Computed values

ordered Ge0.1875Si0.8125 (space group P1), substitutional Al impurity at the Ge site, 1a site (0.5, 0.82, 0.06), most favorable growth conditions for the defect by r2SCAN with HSE06 band edges → defect formation energy E^f for a mid-gap Fermi level 0.57 eV
D019 Co3Pt (space group P63/mmc), dilute Ge impurity by DFT (r2SCAN) (remark: it replaces Co) → solution enthalpy at the solid solubility limit 0.55 eV, volume change 3.7 Å³ per solute atom
Na3CoO3(100) (space group P-1), Na termination above Na and 2 O by r2SCAN+U → tensile surface stress τ averaged over in-plane directions -0.1 N/m
AgInS2 (space group R-3m), substitutional Sn impurity at the In site, at the chemical potential limit most favorable to the defect by r2SCAN with HSE06 band edges (remark: further charges may be stable) → defect formation energy E^f for a mid-gap Fermi level -0.14 eV
anticotunnite Li2O, interstitial H, at the chemical potential limit most favorable to the defect by r2SCAN with HSE06 band edges → formation energy in the +1 charge state with the Fermi level at the valence band maximum -1.37 eV, formation energy in the 0 charge state with the Fermi level at the valence band maximum 3.67 eV, formation energy in the -1 charge state with the Fermi level at the valence band maximum 6.85 eV
Nb4B3C2 (space group Cmcm), (001) surface, ending in Nb4B3C2 over Nb4B3C2 by DFT (r2SCAN) → work function φ 3.91 eV
Ag2BeSiS4 (space group I-4), substitutional Al impurity at the Si site, at the chemical potential limit most favorable to the defect by r2SCAN with HSE06 band edges → defect formation energy E^f for a mid-gap Fermi level -0.15 eV
La2TiO5 (space group Pnma) by DFT (r2SCAN) → computed minimum direct energy gap 4.01 eV
TaRhSn (space group F-43m), (331) surface, ending in half a plane of Ta over Sn, from the bulk band edges by DFT (r2SCAN) → valence band maximum below the vacuum level 4.71 eV
PbSe (space group Cmcm), Se vacancy by r2SCAN+rVV10 with HSE06 band edges (remark: further charges may be stable) → ZPL position for hole capture by a center of charge 0 0.84 eV, structural relaxation energy after a defect of charge 0 captures a hole 0.29 eV, mean energy of the phonons coupled to hole capture by a centre of charge 0 11 meV, S (Huang–Rhys, lower bound) for h⁺ capture at q = 0 26.5, classical hole capture barrier (q = 0) 0.26 eV, vertical emission energy for radiative hole capture by the 0 state 0.55 eV
Ba3InSe4Br (space group I4/mcm), substitutional K impurity at the Ba site, 8h site at (0.15, 0.65, 0) by r2SCAN+rVV10 with HSE06 band edges (remark: further charges may be stable) → PL band width W(300 K) for electron capture by the 0 state 0.53 eV
wurtzite GaN (space group P63mc), F on N's site next to interstitial H by hybrid DFT (HSE06) → M_tot (q = +3) 0 μ_B, M_tot (q = +1) 0 μ_B
K4Fe2O5 (space group P21/c), (011) surface, ending in O over K, from the bulk band edges by hybrid DFT (HSE06) → valence band maximum below the vacuum level 4.12 eV
HfVF6(11-1) (space group C2/m), a half layer of F termination above F, HfVF2, F, 2 F and F, from the bulk band edges by r2SCAN+U → electron affinity χ 2.21 eV
Be2Sn2AsP3 (space group C2), (100) surface, ending in half a plane of P over BeSn by DFT (r2SCAN) → unoccupied surface-state position below the conduction band edge 0.40 eV, tensile surface stress τ averaged over in-plane directions 0.9 N/m
Ba5Ga5Sn(10-10) (space group P-6m2), Ga termination above Ba2Sn by DFT (r2SCAN) → work function φ 2.79 eV
anorpiment (As2S3), substitutional P impurity at the S site, Wyckoff site 2i, x = 0.31, y = 0.78, z = 0.62 by r2SCAN+rVV10 with HSE06 band edges → PL band width W(300 K) for electron capture by the 0 state 0.32 eV
W0.143Zr0.857S2 (space group P-3m1), statistically disordered mixed crystal by r2SCAN+rVV10 → mean nearest-neighbor Zr–S bond distance 2.56 angstrom, mean nearest-neighbor W–S bond distance 2.47 angstrom
β-Si3N4, Br_i diffusion, q=-1 by hybrid DFT (HSE06) → E_m along [0 0 1] 0.02 eV
Sr2Ca2As2O(116) (space group I4/mmm), a half layer of Sr2O termination above As, from the bulk band edges by hybrid DFT (HSE06) → electron affinity χ 2.07 eV
BAs, Ta migration by the interstitial mechanism, zinc-blende, charge +1 by RPA+ on HSE06's orbitals (remark: HSE06's own value at that k-point differs by 0.32 eV from that with the cell's usual sampling, so the defect's levels disperse or its state differs; this method missed its lab check) → E_m (3D) 3.08 eV
Gd2Co7-type La2Ni7(01-12), 2 Ni termination above LaNi2 by DFT (r2SCAN) → work function φ 3.48 eV
Nd3CuSnS7(10-10) (space group P63), a half layer of Cu termination above S, from the bulk band edges by hybrid DFT (HSE06) (remark: 4f levels left out) → valence band maximum below the vacuum level 6.20 eV
ZnHfN2(001) (space group I41/amd), N termination above ZnHf, from the bulk band edges by DFT (r2SCAN) → valence band maximum below the vacuum level 3.86 eV
NH4CsF2 (space group Pnma), H vacancy, defect on 8d at 0.17, 0.55, 0.44, atomic chemical potentials from the phases the material would decompose to by r2SCAN with HSE06 band edges → defect formation energy E^f for a mid-gap Fermi level 2.14 eV
4H-SiC (space group P63mc), complex of interstitial F and interstitial F by DFT (r2SCAN) (remark: the host may rearrange around F_i–F_i(+2)) → metastable (+/2+) charge transition level above the VBM 0.99 eV
SrTiO3 (space group R-3c), F on O's site, in the growth that favours it most by r2SCAN with HSE06 band edges (remark: By its imaginary polar vibration the perfect crystal would distort at 0 K, and these numbers are for the undistorted form) → defect formation energy E^f for a mid-gap Fermi level -1.54 eV
BaMgO2 (space group Cmcm), Mg vacancy by r2SCAN with HSE06 band edges → zero-phonon transition energy for electron capture by the q = -1 defect 3.10 eV, lattice relaxation energy for electron capture by the -1 charge state 0.88 eV, mean energy of the phonons coupled to electron capture by a center of charge -1 41 meV, Huang–Rhys factor S (lower bound, electron capture, q = -1) 21.4, classical electron capture barrier for charge state -1 1.39 eV, peak photon energy emitted if electron capture by the -1 charge state is radiative 2.22 eV
NdAu2Ge2(103) (space group I4/mmm), Au termination above Ge by DFT (r2SCAN) → work function φ 4.17 eV
D03 Fe3Co (space group Fm-3m), (111) surface, ending in Fe over Co by DFT (r2SCAN) → work function φ 4.09 eV
Mn3B4(001) (space group Immm), Mn termination above B by DFT (r2SCAN) → m_loc of the uppermost Mn sites 3.17 μ_B
NaVS2(10-11) (space group R3m), S termination above V by DFT (r2SCAN) → work function φ 5.16 eV